First-principles data

Within HSE06, the iridium interstitial (Ir(i)) in α-alumina (charge +2, spin 1/2, about Ci symmetry, nucleus: Ir with 6 O at 2.03 to 2.22 Å and 2 Al at 2.29 Å, part of the defect and with the most spin) (remark: transition-metal guests' couplings missed their lab check; much of the isotropic part may be the PAW potential's error; the PAW potential made test molecules' isotropic parts too large; the orbital term is left out, and may be large; the isotropic part lacks core polarization; in a test radical the isotropic part was over 25% off the all-electron value) is found to have a Fermi contact hyperfine coupling of ¹⁹³Ir of 31.9 MHz.
Ir on Ga's site in beta-Ga2O3 (space group C2/m) (charge +2, spin 1, on the Ga site with 6 O at a mean 2.00 Å, about Cs symmetry, nucleus: Ir with 6 O at 1.91 to 2.01 Å, part of the defect and with the most spin) was studied in DD-PBE0 on HSE06 geometries (remark: transition-metal guests' couplings missed their lab check; much of the isotropic part may be the PAW potential's error; the PAW potential made test molecules' isotropic parts too large; the orbital term is left out, and may be large; the isotropic part lacks core polarization), where its Fermi contact hyperfine coupling of ¹⁹³Ir equals -84.7 MHz.
Within HSE06, iridium on the zirconium site (Ir(Zr)) in m-zirconia (charge +2, spin 3/2, about C1 symmetry, nucleus: Ir with 6 O at 1.87 to 2.01 Å, part of the defect and with the most spin) (remark: transition-metal guests' couplings missed their lab check; much of the isotropic part may be the PAW potential's error; the PAW potential made test molecules' isotropic parts too large; the orbital term is left out, and may be large; the isotropic part lacks core polarization; in a test radical the isotropic part was over 25% off the all-electron value) is found to have a Fermi contact hyperfine coupling of ¹⁹³Ir of -71.9 MHz.